{"compound": "surface-hydroxylated m-ZrO2(-111) (4.5 OH_br/nm²)", "system": "surface Zr atom (bonded to 6 O; 1.2 Å below the adsorbate-free surface's top heavy atom) beside the adsorbed product of the step O-H* + (O)2Zr(C5H5)(NMe2)* → (O)3Zr(C5H5)* + HNMe2 (earlier: ZrCp(NMe2)3 binds at O-H and loses NMe2 as HNMe2, then the grafted group loses NMe2 as HNMe2 to another O-H), coverage 0.75 per nm²", "method": "r²SCAN+rVV10", "remark": "the product may have lower forms", "shortest Zr–O bond [Å]": 2.03, "largest bonded Zr–O distance [Å]": 2.32}
{"compound": "cleavage of hydrogen from surface-bound CH3CH(CH3)NCCH3, with CH3C(CH3)NCCH3 and H both staying adsorbed, on Ni2Al3(10-11) terminated by aluminum", "method": "r²SCAN+rVV10//rev-vdW-DF2", "remark": "not checked against measurements", "reaction energy E_rxn, non-interacting separate adsorbates [eV]": 0.50}
{"compound": "gas-phase abstraction Rh(acac)3 + CH3 → Rh(CH3C(O)CHC(CH2)O)(acac)2 + CH4", "system": "acac: acetylacetonate", "method": "ωB97X-D3(BJ)", "ΔS‡(298 K, 1 bar) relative to separated reactants on the doublet surface [J/(mol K)]": -134.3, "ΔZPE‡ (doublet, relative to separated reactants) [kJ mol⁻¹]": -1.7}
{"compound": "gaseous VCl3(NEt2)⁺", "system": "singlet, cation of: trichloro(diethylamido)vanadium", "method": "ωB97X-D3(BJ)", "remark": "the ion is at best metastable", "ZPE [eV]": 3.957}